Simulation summary

An antimony dopant on a tellurium site (Sb<sub>Te</sub>) in Zn<sub>4</sub>TeS<sub>3</sub> [P-43m, cubic] (1/4 substitution) was studied in DFT (PBE), where its substitutional energy equals 2.0 eV.

Within MACE-MPA-0 (machine-learned potential), a phosphorus dopant on a sulfur site (P<sub>S</sub>) in vaesite (NiS<sub>2</sub>) (1/16 substitution) is found to have a substitutional energy of -0.4 eV.

A magnesium dopant on a silicon site (Mg<sub>Si</sub>) (site 6 of 8) in SnSi<sub>2</sub> [P3m1, trigonal] (1/32 substitution) was studied in DFT (PBEsol) (remark: doubtful), where its substitutional energy equals 1.0 eV.

Within RPBE, a bismuth dopant on a silicon site (Bi<sub>Si</sub>) (site 1 of 3) in 6H-SiC [P6<sub>3</sub>mc, hexagonal] (1/24 substitution) (remark: doubtful: it includes the strain energy of another functional's geometry) is found to have a substitutional energy of 6.8 eV.

A silver dopant on a cobalt site (Ag<sub>Co</sub>) in CoNi<sub>2</sub>S<sub>4</sub> [I4<sub>1</sub>/amd, tetragonal] (1/4 substitution) was studied in DFT (PBE), where its substitutional energy equals 1.2 eV.

Within RPBE, an arsenic dopant on a selenium site (As<sub>Se</sub>) in NaInSe<sub>2</sub> [R-3m, rhombohedral] (1/14 substitution) (remark: doubtful: it includes the strain energy of another functional's geometry) is found to have a substitutional energy of 2.2 eV.

A fluorine dopant on an oxygen site (F<sub>O</sub>) (site 2 of 4) in Lu<sub>2</sub>TaNbO<sub>8</sub> [P2, monoclinic] (1/16 substitution) was studied in r²SCAN+D3(BJ)-ATM (remark: doubtful: it includes the strain energy of another functional's geometry), where its substitutional energy equals 1.1 eV.

A selenium dopant on a nitrogen site (Se<sub>N</sub>) (site 8 of 8) in GeSi<sub>5</sub>N<sub>8</sub> [Pm, monoclinic] (1/16 substitution) was studied in DFT (PBEsol) (remark: doubtful: it includes the strain energy of another functional's geometry), where its substitutional energy equals 6.3 eV.

Hf substituting for Y in AlB2-type YB2 [P6/mmm] (1 in 8) was studied in PET-MAD-S 1.6 (machine-learned potential), where its substitutional energy equals -1.1 eV.

A bromine dopant on a sulfur site (Br<sub>S</sub>) in InAlS<sub>3</sub> [R3c, rhombohedral] (1/18 substitution) was studied in DFT (PBE), where its substitutional energy equals 0.9 eV.

A germanium dopant on a tin site (Ge<sub>Sn</sub>) in SnSiO<sub>4</sub> [P2<sub>1</sub>, monoclinic] (1/6 substitution) was studied in DFT (PBEsol) (remark: doubtful), where its substitutional energy equals -1.0 eV.

Se substituting for As in In3AsSb2 [Cm] (1 in 5) was studied in r²SCAN+rVV10 (remark: doubtful), where its substitutional energy equals -0.2 eV.

A silicon dopant on a phosphorus site (Si<sub>P</sub>) (site 3 of 5) in In<sub>2</sub>GaAl<sub>2</sub>P<sub>5</sub> [Cm, monoclinic] (1/15 substitution) was studied in PBEsol+D3 (remark: doubtful: it includes the strain energy of another functional's geometry), where its substitutional energy equals 1.8 eV.

Within PET-MAD-S 1.6 (machine-learned potential), a cadmium dopant on a magnesium site (Cd<sub>Mg</sub>) in Mg<sub>4</sub>Ag<sub>3</sub>Au [Im-3m, cubic] (1/16 substitution) is found to have a substitutional energy of 0.4 eV.

N substituting for S (site 1 of 7) in W2Mo2S7Te [P3m1] (1 in 21) was studied in rVV10, where its substitutional energy equals 1.9 eV.

A tellurium dopant on a phosphorus site (Te<sub>P</sub>) in LaRu<sub>2</sub>P<sub>2</sub> [I4/mmm, tetragonal] (1/10 substitution) was studied in DFT (PBE) (remark: doubtful: it includes the strain energy of another functional's geometry), where its substitutional energy equals 1.9 eV.